Simulation summary

Formula & Space group & Case & Theory & Result \\
\hline
Mn2CuCoGe2 & P-6m2, no. 187 & under uniaxial strain of -0.8% in the [1-100] direction & DFT (PBE) & net magnetic moment μ 1.00 μB/atom \\
ordered Mg0.2Zn0.8O & R3m, no. 160 & under biaxial strain of -2.25% in the (0001) plane & DFT (PBE) & E_strain 10.43 meV atom⁻¹; mean in-plane stress σ_∥ (positive = tensile) -5.450 GPa \\
NaBiTe2 & Fdd2 & - & MACE-MPA-0 (machine-learned potential) & Debye temperature (elastic) 142.4 K \\
SnGe5 & P3m1, no. 156 & - & GFN1-xTB (tight binding) & V/N 25.6 Å³ per atom \\
β-LiPb & - & - & PET-MAD-S 1.6 (machine-learned potential) & bulk modulus 36 GPa \\
Ca2ScNbO6 & P4/mmm & - & MACE-MPA-0 (machine-learned potential) & heat of formation -3.08 eV atom⁻¹ \\
WTe2 & - & sheet & PBE0@PBE & calculated band gap E_g 2.04 eV \\
bct tin & I4/mmm, no. 139 & - & SevenNet-0 (machine-learned potential) & C11 46.29 GPa; C12 50.71 GPa; C13 45.82 GPa; C33 55.44 GPa; C44 2.87 GPa \\
ordered CdS0.5Se0.5 & P-4m2, no. 115 & under biaxial strain of +4.5% in the (001) plane & DFT (PBEsol) & out-of-plane strain normal to (001) -6.988 % \\
LiBPbO4 & I-4, no. 82 & - & HSE06@PBE & calculated smallest valence-to-conduction band gap at the same k-point 2.983 eV \\
BaSrHf2O6 & P4/mmm & +2.4% uniaxial strain along [001], other dimensions held & DFT (PBEsol) & calculated smallest valence-to-conduction band gap at the same k-point 3.764 eV \\
Sr2LaNbO6 & Pmm2 & +3% biaxial strain in the (001) plane & PBE0@PBE & calculated band gap E_g 4.61 eV \\